DFT results

monoclinic ammonium hexachloropalladate(IV) ((NH4)2PdCl6) (space group No. 14) was studied in r2SCAN+rVV10 shifted to the HSE06 gap, where its refractive index n (λ → ∞) equals 2.08, its ε_inf equals 4.33, its index of refraction at 589 nm equals 2.29, its long-wavelength birefringence equals 0.019, its refractive-index anisotropy at 589 nm equals 0.031 and its direct absorption onset at α = 1 μm⁻¹ equals 2.67 eV.